Simulation summary

Within HSE06 on r2SCAN+rVV10 geometries, Mg-substituted m-phase HfO₂ (P21/c) with a Mg cation fraction of 3.12% and a compensating O-vacancy fraction of 1.56% (clamped to the polar phase's (001) plane at -1% biaxial strain, in its own lowest orientation, one quasi-random Hf31MgO63 cell) (remark: not checked against measurements) is found to have an energy of the highest filled state with respect to the polar Pca2_1 film's, with the anions as the alignment reference of -0.07 eV and a ΔE_CBM vs polar Pca21 film (anion alignment) of 0.19 eV. Within HSE06 on r2SCAN+rVV10 geometries, magnesium-doped ZrO₂ in the polar Pca2_1 phase, Mg on 3.12% of cation sites with compensating V_O on 1.56% of O sites (clamped to the polar phase's (111) plane at -1% biaxial strain, in its own lowest orientation, one quasi-random Zr31MgO63 cell) (remark: not checked against measurements) is found to have an energy of the highest filled state with respect to the polar Pca2_1 film's, with the anions as the alignment reference of 0.00 eV and a ΔE_CBM vs polar Pca21 film (anion alignment) of 0.00 eV.